DFT results

Crystal, Space group, Theory, Result
triclinic VTi₄O₈, P1, r2SCAN+U, bulk over shear modulus 1.49; longitudinal sound speed 7.15 km/s; transverse sound speed 4.26 km/s; mean sound speed 4.71 km/s; Debye temperature 622 K; minimum lattice thermal conductivity 1.7 W/(m K)
tetragonal Ni₂LaSi₂, P4/nmm, r2SCAN meta-GGA, calculated band gap 0.00 eV
rhombohedral GaScTl₂Cl₆, R3̄, r2SCAN+rVV10, field gradient Vzz (Tl) 4.43 ×10²¹ V/m²; field gradient's asymmetry (Tl) 0.00; field gradient Vzz (Sc) 0.22 ×10²¹ V/m²; field gradient's asymmetry (Sc) 0.00; quadrupole coupling size (Sc) 1.17 MHz; highest NQR line (Sc) 0.251 MHz
trigonal PuTlRbF₆, P3̄1c, r2SCAN+U, other spins edge below the valence band top 0.76 eV; other spins edge above the conduction band bottom 1.01 eV
Al(C4O4)(OH)·3H2O, P-1, r2SCAN+rVV10, elastic constant (C45) 9.7 GPa; elastic constant (C46) -0.1 GPa; elastic constant (C56) 0.2 GPa
tetragonal CuRhMnMg, I4̄m2, r2SCAN meta-GGA, quadrupole coupling size (Cu) 13.6 MHz; highest NQR line (Cu) 6.78 MHz
cubic InLiRb₂F₆, Fm3̄m, r2SCAN meta-GGA, distance to the next valence band 0.00 eV
monoclinic Na₄GeSe₄·14H₂O, C2, r2SCAN+rVV10, elastic constant (C44) 7.0 GPa; elastic constant (C55) 9.9 GPa; elastic constant (C66) 9.4 GPa; elastic constant (C15) -0.2 GPa; elastic constant (C25) -1.0 GPa; elastic constant (C35) 1.7 GPa